Calculated properties

1. Li2Ca (Fd-3m): GGA-PBEsol Allen–Dynes logarithmic average frequency 19.1 meV, product λ⟨ω²⟩ of EPC constant and mean square phonon frequency 133 meV², B_c(0 K) 0 mT
2. Lu2S (P-3m1): GGA-PBEsol Allen–Dynes logarithmic average frequency 11.6 meV, product λ⟨ω²⟩ of EPC constant and mean square phonon frequency 100 meV²
3. SrPdP (P-6m2): GGA-PBEsol Allen–Dynes logarithmic average frequency 15.2 meV, defect-free London length λ_L 48 nm, clean-limit coherence length 1175 nm, product λ⟨ω²⟩ of EPC constant and mean square phonon frequency 167 meV²
4. CaRhN (P42/mmc): GGA-PBEsol Allen–Dynes logarithmic average frequency 11.9 meV, defect-free London length λ_L 48 nm, clean-limit coherence length 217 nm, superconducting gap variation over the Fermi surface 161 %, product λ⟨ω²⟩ of EPC constant and mean square phonon frequency 609 meV²
5. LiPdBeAl (F-43m): GGA-PBEsol Allen–Dynes logarithmic average frequency 21.4 meV, defect-free London length λ_L 29 nm, clean-limit coherence length 1114 nm, product λ⟨ω²⟩ of EPC constant and mean square phonon frequency 429 meV²
6. ordered YSn0.75Si0.25 (Amm2): GGA-PBEsol Allen–Dynes logarithmic average frequency 14.7 meV, product λ⟨ω²⟩ of EPC constant and mean square phonon frequency 88 meV²
7. BaPtSb (P-6m2): GGA-PBEsol Allen–Dynes logarithmic average frequency 6.9 meV, defect-free London length λ_L 63 nm, clean-limit coherence length 119 nm, superconducting gap variation over the Fermi surface 45 %, product λ⟨ω²⟩ of EPC constant and mean square phonon frequency 62 meV²
8. Ni3Sn-type Ti3In: GGA-PBEsol Allen–Dynes logarithmic average frequency 18.3 meV, product λ⟨ω²⟩ of EPC constant and mean square phonon frequency 145 meV²
9. LiRuGa2 (P4/mmm): GGA-PBEsol Allen–Dynes logarithmic average frequency 17.5 meV, product λ⟨ω²⟩ of EPC constant and mean square phonon frequency 127 meV²
10. SrPtN (P42/mmc): GGA-PBEsol Allen–Dynes logarithmic average frequency 23.4 meV, product λ⟨ω²⟩ of EPC constant and mean square phonon frequency 215 meV²
11. BaPd (P63/mmc): GGA-PBEsol Allen–Dynes logarithmic average frequency 7.5 meV, product λ⟨ω²⟩ of EPC constant and mean square phonon frequency 9 meV²
12. A15 Mo3Pt (Pm-3n): GGA-PBEsol Allen–Dynes logarithmic average frequency 11.2 meV, defect-free London length λ_L 56 nm, clean-limit coherence length 31 nm, superconducting gap variation over the Fermi surface 80 %, product λ⟨ω²⟩ of EPC constant and mean square phonon frequency 227 meV²
13. Rh2CuH3 (P-3m1): GGA-PBEsol Allen–Dynes logarithmic average frequency 28.2 meV, defect-free London length λ_L 43 nm, clean-limit coherence length 2258 nm, product λ⟨ω²⟩ of EPC constant and mean square phonon frequency 871 meV²
14. Ru2ZrGa (Fm-3m): GGA-PBEsol Allen–Dynes logarithmic average frequency 17.8 meV, defect-free London length λ_L 50 nm, clean-limit coherence length 582 nm, product λ⟨ω²⟩ of EPC constant and mean square phonon frequency 168 meV²
15. Li2SnGe (P4/mmm): GGA-PBEsol Allen–Dynes logarithmic average frequency 13.7 meV, defect-free London length λ_L 29 nm, clean-limit coherence length 489 nm, superconducting gap variation over the Fermi surface 32 %, product λ⟨ω²⟩ of EPC constant and mean square phonon frequency 192 meV²
16. Pd2As (P-62m): GGA-PBEsol Allen–Dynes logarithmic average frequency 7.6 meV, defect-free London length λ_L 69 nm, clean-limit coherence length 85 nm, superconducting gap variation over the Fermi surface 30 %, product λ⟨ω²⟩ of EPC constant and mean square phonon frequency 103 meV²